## solid Ti(C9H27Si4)(NMe2)3 (C9H27Si4 has SMILES C[Si](C)(C)[Si-]([Si](C)(C)C)[Si](C)(C)C), molecular crystal, space group R3c, Z = 2 in the primitive cell, hypothetical structure based on the Hf analogue
rev-vdW-DF2 results
remark: this method missed its lab check on differences between like compounds
change in zero-point energy on sublimation: -3.3 kJ/mol